{"formula": "MgMn4S8", "sg": "F-43m", "xc": "r2SCAN", "atomic volume [Å^3/atom]": 19.4}